DFT results

Within ωB97M-V//PBE0-D3(BJ), gaseous RhCp(CO)(NCMe) (NCMe: acetonitrile) is found to have a ground-spin-state multiplicity of 1.
Within ωB97M-V//PBE0-D3(BJ), gaseous GeMe3 is found to have a ground-spin-state multiplicity of 2.